Calculations on C8H4N2O2 [P21/c] with DD-r2SCANH yield a computed electronic band gap of 5.75 eV.
Calculations on NpGa3 [P4/mmm] (+1.5% uniaxial strain along [110]) with HSEsol (remark: not the ground state) yield a computed electronic band gap of 0.00 eV.